Calculations on Pt (#225) (in shear on (110) along [1-10], other stresses relaxed) with RPBE (remark: sensitive to the electronic smearing; past the first instability in r2SCAN) yield a shear component of the Cauchy stress at an imposed shear strain of 21% of 3.69 GPa, a shear component of the Cauchy stress at an imposed shear strain of 22.8% of 3.65 GPa and a shear component of the Cauchy stress at an imposed shear strain of 24.5% of 3.45 GPa. Calculations on a Si atom (bonded to 4 N at 1.72 to 1.94 Å; 0.0 Å from the defect's centre; 0.6 Å into the amorphous Si3N4 from the interface at the N face (000-1) of GaN) at a Si dangling bond (backed by three N) (charge +1; 0.6 Å into the amorphous Si3N4 from the interface at the N face (000-1) of GaN) in a stack of Si3N4/GaN (polar faces) with HSE06 hybrid DFT (remark: one small model of the interface) yield a q_IAO(Si) in the ground state of 1.46 e. With DD-RSH-CAM, we obtain for a Bi atom occupying a Mo lattice site (Bi_Mo) in 2H-MoSe2 (#194) (remark: a charge may not be stable; this method missed its lab check) a max. stable charge state q of 1 e and a lowest stable charge state of -2 e. With PBE0-D3(BJ) on r²SCAN+rVV10 geometries, we obtain for one N2 molecule in MgSiO3 with an amorphous structure (at one cell's lowest site, centred 2.6 Å from the nearest atom of the undisturbed glass, closest contact N to Mg 2.19 Å) (remark: not checked against measurements; a learned potential made the glass; bonds of the glass change) an energy of solution from the gas phase (negative if energetically favourable) of 0.31 eV. Calculations on the complex formed by a Ca atom occupying a Ga lattice site and a Cl atom occupying an O lattice site (Ca_Ga–Cl_O) in beta-Ga2O3 (charge +2, spin 1, on the Ga site with 4 O at a mean 1.84 Å and the O site with 3 Ga at a mean 1.91 Å, about C1 symmetry, nucleus: Cl with 2 Ga at 2.36 Å and 1 Ca at 2.60 Å, part of the defect, 3.13 Å from the atom with the most spin) with HSE06 hybrid DFT (remark: the isotropic part lacks core polarization; in a test radical the isotropic part was over 25% off the all-electron value) yield a ³⁵Cl principal hyperfine coupling constant of smallest magnitude of -0.28 MHz, a principal component of A(³⁵Cl) with the second-largest magnitude of -0.93 MHz and a ³⁵Cl HFC tensor principal component (largest in magnitude) of 1.68 MHz. With rev-vdW-DF2, we obtain for SiH3Cl* → SiH3* + Cl* on the Si-terminated tetragonal MoSi2(112) surface with 2.4 (CH3)3CN/nm² preadsorbed (1.65 nm² cell) (remark: this method missed its lab check on clean surfaces' barriers; the barrier may be too low, as DFT didn't follow the whole path) a forward activation barrier from the adsorbed reactant of 1.35 eV, a reverse activation barrier from the separately adsorbed products of 2.17 eV and an E_TS relative to the gas-phase reactant of 1.01 eV. Calculations on the reaction Ge2H6(g) → GeH3* + GeH3* (dissociative adsorption; the two halves go to facing atoms of two dimer rows) at whichever two nearby dimer atoms give the lowest path (bare Si and bare Si) on clean Si(001)-2×1, strained by +1.5% in its plane (2.44 nm² cell) with RPBE//r²SCAN+rVV10 (remark: r2SCAN+rVV10 missed its lab check on barriers; a barrierless path may exist; a spin crossing wasn't calculated; the path was followed in a higher electronic state) yield a transition-state energy relative to the adsorbed state of 0.79 eV. Calculations on a Ga atom (with a share of the trapped electrons; neighbours O at 1.84, 1.85 and 2.04 Å; nearest metal In at 2.71 Å; 2.52 Å from the defect) at interstitial H (charge -1; as a hydroxyl; nearest metals Ga at 2.4 Å, Ga at 2.5 Å, In at 3.1 Å, Ga at 3.3 Å and Ga at 3.3 Å) in a-InGaZnO (In:Ga:Zn = 1:2:1) with HSE06 on r²SCAN geometries (remark: such values missed their lab check; a learned potential made the glass; metals trap two of the electrons, and in HSE06 such forms are almost never as stable as charge +1; includes a lasting rearrangement of the glass) yield a C_Q(⁷¹Ga) of 28.1 MHz and an EFG tensor asymmetry of 0.55.